According to PBE, Hf3ZrO8 in P-4m2 (under biaxial strain of -1.2% in the (001) plane) has a V/N of 11.1 Å3/atom. At the PET-OMAD-S (machine-learned potential) level, NbWSi4 in Amm2 (+1.2% biaxial strain in the (010) plane) shows a V/N of 14.2 Å3/atom. According to GFN1-xTB (tight binding), Ga7AlN8 in P3m1 has a V/N of 12.9 Å3/atom. According to optB88-vdW, CdMn2SnO6 in P-3m1 has a net spin moment of 0.76 Bohr magnetons per atom.